Computed values

Crystal & Symmetry & Case & Method & Remark & Result \\
\hline
Ta3W3Mo2 & #38 & Hf at the Ta position (next to 2 Mo, 2 Ta and 4 W), 1-in-12 replacement & r²SCAN+SOC & - & electronic density of states near the Fermi level (within about 0.4 eV) 0.625 states/eV per atom \\
NiAuAgIn2 & P3m1 & (11-20) surface, 6.6 Å film & HSE06 hybrid DFT & - & workfunction 4.37 eV \\
lutetium niobate (LuNbO4) & #12 & (001) surface plane, 13.5 Å thick film & HSE12 & - & electron affinity χ 3.47 eV \\
Mg3RhGa2 & #71 & - & DFT (PBEsol) & - & θD from the mean sound velocity 290.7 K \\
Sr4SSe3 & #13 & (110) surface plane, 11.0 Å thick film & r²SCAN+D3(BJ)-ATM+SOC & doubtful: it includes the strain energy of another functional's geometry & γ_surf 0.75 J/m² \\
LaRhC2 & #76 & neutral La vacancy defect, supercell of 32 atoms & r2SCAN meta-GGA & - & computed E_gap (HOMO-LUMO) 0.000 eV \\
monoclinic arsenic(III) telluride & - & W at the As position (6-fold site), 1-in-12 replacement & DSH & doubtful: the run may have ended in a false, metastable or unconverged electronic or spin state & total magnetization of the cell 1 Bohr magnetons; largest atomic spin magnetic moment 0.968 Bohr magnetons \\
In2Al2AsSb3 & #156 & (11-20) surface plane, 6.6 Å thick film & EV93 & - & VBM depth below vacuum 4.75 eV \\
Cd4HgS2Se3 & #160 & - & HSE12 & - & computed Eg^dir 1.272 eV \\
CaPdSn2 & #63 & - & DFT (PBEsol) & - & electronic density of states near the Fermi level (within about 0.4 eV) 0.356 states/eV per atom \\
MgCuSb & #36 & Sn at the Sb position, 1-in-8 replacement & HSE06 hybrid DFT & - & electronic density of states near the Fermi level (within about 0.4 eV) 0.113 states/eV per atom \\
zinc telluride (ZnTe) & #164 & neutral Zn antisite on the Te site, supercell of 36 atoms, under zinc-rich conditions & r²SCAN+D4 & - & ΔEf 2.57 eV \\